With r²SCAN+rVV10 with HSE06 band edges, we obtain for P on S's site in RbNaS [P4/nmm] a number of unpaired electrons per defect of charge +2 of 1, a number of unpaired electrons per defect of charge +1 of 2, a number of unpaired electrons per defect of charge 0 of 1 and a number of unpaired electrons per defect of charge -1 of 0.00.
With r²SCAN with HSE06 band edges, we obtain for the $\mathrm{V_{Bi}}$ defect in SrBiO$_{2}$Br [No. 63] a FWHM at room temperature of the luminescence from electron capture by a centre of charge -2 of 0.55 eV.
With r2SCAN meta-GGA, we obtain for a (110)-oriented surface of YRu$_{2}$RhB$_{2}$ [No. 65] (terminated by B over RuRh and, on the other side, terminated by YRu over B) a surface energy γ̄ (mean of top and bottom surfaces) of 2.32 J/m² and a mean surface stress (f$_{xx}$ + f$_{yy}$)/2 (tension positive) of 0.3 N/m.
With r2SCAN meta-GGA, we obtain for Si at infinite dilution in Nb$_{5}$Te$_{4}$ [No. 87] (remark: it replaces Te; with a chemical potential of -1.03 eV for the replaced atom) a solution energy referenced to the solute's elemental chemical potential of -1.01 eV.